Simulation summary

PbZn5Se4Te2 [P3m1], on the lattice of PbCd5Se4Te2 | B3LYP (remark: doubtful: a control may not isolate what it is meant to, or may not be quite as described) | theoretical min. direct gap: 0.644 eV
CdZn2O3 [I-4m2] | HSE06@PBE | theoretical min. direct gap: 1.722 eV
BiLiO3 [R3c] | DFT-PBEsol | theoretical min. direct gap: 0.913 eV; vs measured: BiLiO3 (Pccn): optical gap 1.8 eV (diffuse reflectance)
Kr [P63/mmc], +2% uniaxial strain along [1-100], other dimensions held | HSE06+D3 | theoretical min. direct gap: 8.632 eV | harmonic average of the effective mass of holes over crystal directions: 3.247 m_e; vs measured: unstrained Kr (solid, Fm-3m): band gap 11.6 eV (single crystal)
Ga2BAs3 [Cmc21] | DFT-PBEsol | theoretical min. direct gap: 0.236 eV
Ba2Bi2O7 [Imma] | DFT-PBEsol | theoretical min. direct gap: 0.455 eV
PbSrCl6 [R-3m] | DD-PBE0 | theoretical min. direct gap: 3.276 eV
In2Al4P5Sb [P3m1], +0.5% biaxial strain in the (10-10) plane | N12-SX | theoretical min. direct gap: 1.424 eV